First-principles data

| Crystal | Symmetry | Case | lab value | Method | Remark | Electron effective mass m* [m_0] |
|---|---|---|---|---|---|---|
| LaGaSc2O6 | R3 | -3.6% biaxial strain in the (10-10) plane | - | PBE | doubtful | 2.36 |
| 2H-WSe2 | P63/mmc | - | - | GFN1-xTB (tight binding) | - | 0.56 |
| NaMg2Ta3O10 | P4/mmm, no. 123 | - | - | PBE | - | 0.55 |
| BaSrHf2O6 | P4/mmm, no. 123 | - | - | PBE | - | 0.47 |
| ZrPtS4 | P2/m | -4.5% biaxial strain in the (100) plane, other dimensions held | - | PBE+D3(BJ) | doubtful: the gap is so narrow that the bands may be inverted | 0.60 |
| Sc2Sb2SeTe5 | R3m | - | - | optB88-vdW | doubtful: the gap is so narrow that the bands may be inverted | 0.76 |
| TiSnS4 | P3m1, no. 156 | external pressure of 1.5 GPa | - | PBE+D3(BJ) | doubtful: the gap is so narrow that the bands may be inverted | 0.69 |
| CdPbO2 | P4mm | - | - | vdW-DF-C09 | - | 0.57 |
| InSbS3 | C2/m | - | - | PBEsol | - | 0.36 |
| Ga2PAs | Pmn2_1, no. 31 | biaxially strained by +2% in the (001) plane | - | mBJ | doubtful | 0.34 |
| GaAl3N4 | Cm | - | - | r2SCAN | - | 0.28 |
| TiSiO4 | Pmma | - | - | PBE | doubtful | 1.38 |
| Zn2InAl3O8 | Cm | +2% uniaxial strain along [100] | - | PW91 | - | 0.28 |
| In2AlPAs2 | Imm2, no. 44 | - | - | TASK | - | 0.12 |
| CsYCdSe3 | Cmcm, no. 63 | +1.2% shear, axes [010] and [001] | - | PBEsol | - | 0.24 |
| tetragonal KSbF6 | P4_2/mcm, no. 132 | external pressure of 2.5 GPa | - | WC | - | 1.05 |
| TiSiC2 | P3m1, no. 156 | - | - | PBE | doubtful | 0.31 |
| Cs2AgBiCl6 double perovskite | Fm-3m, no. 225 | biaxially strained by -3.6% in the (111) plane | - | r2SCAN | - | 0.39 |
| W3MoO12 | P4, no. 75 | biaxially strained by -2.4% in the (100) plane | - | AM05 | - | 0.22 |
| Mg4Ga2O7 | P6_3/mmc, no. 194 | - | - | PBE | - | 0.29 |
| Ca2ZnN2 | I4/mmm, no. 139 | - | - | PBEsol | - | 1.24 |
| Sc2GeSiO7 | Cm | on the lattice of In2GeSiO7 | - | PBEsol | - | 2.20 |
| InGa4AlN6 | Cm, no. 8 | - | - | PBEsol | - | 0.16 |
| YGa3Al2N6 | P3m1, no. 156 | - | - | LDA | - | 0.25 |
| SnS2 | - | sheet | - | WC+SOC | - | 0.37 |
| argutite (GeO2) | - | +3% shear, axes [110] and [001] | - | LDA | - | 0.26 |
| beta-Si3N4 | - | +0.75% shear, axes [11-20] and [1-100] | Si3N4 (amorphous): electron mass 0.5 m_e (film, approximate value) | PBE | - | 0.50 |
| Ge3Si7 | R3m, no. 160 | - | - | rVV10 | - | 0.28 |
| TlAlF4 | I4/mcm | +0.75% biaxial strain in the (110) plane | - | PBEsol | - | 0.54 |
| In4TeSeS2 | P3m1, no. 156 | - | - | r2SCAN+D3(BJ) | - | 0.11 |
| GeSn2N4 | P2_1/m, no. 11 | uniaxially strained by +1.5% along [001] | - | PBEsol | - | 0.12 |
| BaAl2HfO6 | P4/mmm, no. 123 | - | - | r2SCAN | - | 0.58 |